Calculated properties

formula & symmetry & method & result \\
\hline
Ba3TiBi3 & Cmce & r²SCAN+rVV10 & calculated band gap Eg 0.0 eV \\
MgAg2Zn4 & Cm & r²SCAN & plasma frequency ωp 6.35 eV; RMS Fermi velocity 10.1 ×10⁵ m/s; ρ0 × λ 13.1 ×10⁻¹⁶ Ω m²; minimum plasma energy ħω_p 5.57 eV; maximum plasma frequency 6.93 eV; product of bulk resistivity and mean free path (ρ0λ) along the optimal axis 11.4 ×10⁻¹⁶ Ω m² \\
MoAgBrCl6 & P1 & r²SCAN+rVV10 & in-plane electron effective mass 1.7 m_e; m*_DOS (electrons) 2.2 m_e; electron effective density of states (Nc) at 300 K 8.1e+19 cm^-3; energy separation to the next conduction band 0.09 eV; effective mass of holes 2.6 m_e; in-plane hole effective mass 2.3 m_e \\
MoNbSr2O6 & C2/m & r²SCAN+U & band gap pressure coefficient -16.4 meV/GPa; calculated change in band gap per unit volumetric strain 2.77 eV; calculated dE_g^dir/d ln V 2.27 eV; d(log moment)/d(log volume) 0.26; bulk modulus B 169 GPa \\
RhNi6Mn & P4/mmm & r²SCAN & per-atom electron population of the occupied Mn(3d) states 5.7; occupied Mn 3d band center relative to the Fermi level -2.71 eV; per-atom electron population of the occupied Ni(3d) states 8.8; occupied Ni 3d band center relative to the Fermi level -2.36 eV; per-atom electron population of the occupied Rh(4d) states 8.4; occupied Rh 4d band center relative to the Fermi level -3.37 eV \\
Y2Mg3Ga2 & C2/m & r²SCAN & E_f -0.4 eV atom⁻¹ \\
Bi2Pd4Hf3Sb2 & I-42m & HSE06 & calculated band gap Eg 0.5 eV \\
GeP7 & P21/c & r²SCAN & elastic modulus c46 2.4 GPa \\
RbAlBP2O9H & P21/c & r²SCAN & shortest H–O bond length 0.96 Å; shortest B–O bond length 1.45 Å; shortest P–O bond length 1.51 Å; shortest Al–O bond length 1.85 Å; shortest Rb–O bond length 2.92 Å \\
Ba3CeMnS6 & R-3c & r²SCAN+rVV10 & average QTAIM atomic volume of Ba 26.1 Å³; average QTAIM atomic volume of Ce 19.7 Å³; average QTAIM atomic volume of Mn 11.1 Å³; average QTAIM atomic volume of S 29.5 Å³ \\
ZnFeSc & Imma & r²SCAN & nearest-neighbour spacing d(Fe–Fe) 2.53 Å; shortest Fe–Zn bond length 2.56 Å; shortest Sc–Fe bond length 2.94 Å \\
tetragonal double perovskite AuAgCs2Cl6 & - & r²SCAN+rVV10 & bulk modulus B 23 GPa \\
TiCrAs2 & P-3m1 & r²SCAN & unsigned quadrupole coupling constant (QCC) of Cr 7.19 MHz; highest-frequency Cr NQR line 3.73 MHz; Vzz at the As nucleus 1.84 ×10²¹ V/m²; quadrupole asymmetry parameter for arsenic 0.80; unsigned quadrupole coupling constant (QCC) of As 13.8 MHz; highest-frequency As NQR line 7.62 MHz \\
Ac2SeSF2 & P-3m1 & r²SCAN & unsigned quadrupole coupling constant (QCC) of S 0.964 MHz; highest-frequency S NQR line 0.482 MHz; Vzz at the F nucleus -3.70 ×10²¹ V/m²; quadrupole asymmetry parameter for fluorine 0.00 \\
AlRuZrSc & P4mm & r²SCAN & Vzz at the Sc nucleus 0.40 ×10²¹ V/m²; quadrupole asymmetry parameter for scandium 0.00; unsigned quadrupole coupling constant (QCC) of Sc 2.10 MHz; highest-frequency Sc NQR line 0.450 MHz; Vzz at the Zr nucleus 1.10 ×10²¹ V/m²; quadrupole asymmetry parameter for zirconium 0.00 \\
Zn3Ni2Hf & P6/mmm & r²SCAN & atomic volume 14 Å³/atom \\